Simulation summary

formula & symmetry & method & magnetic moment per atom [μ_B/atom] \\
\hline
LaInSe2 & Fm-3m & HSEsol & 0.00 \\
CsZn2InTe4 & P2 & r²SCAN & 0.00 \\
(SCl2)(POCl3) & P-1 & r²SCAN+rVV10 & 0.00 \\
Li2HgCr2O8 & C2/m & r²SCAN & 0.00 \\
ZnTaO2N & Cc & HSE & 0.00 \\
Th2TeI2 & R-3m & r²SCAN+rVV10 & 0.00 \\
Ac2ThTe4 & I-42d & r²SCAN+rVV10 & 0.00 \\
TaPdB & Cmcm & r²SCAN & 0.00 \\